Computed values

When a film of LaCu2(0001) (P6/mmm) on Sc3InN(100) (Pm-3m) is calculated with r2SCAN+rVV10, the work of separation per unit area is 2.72 J m-2, the shortest nearest-neighbour distance across the interface is 2.05 Å and the contact potential difference (CPD) is 0.974 eV.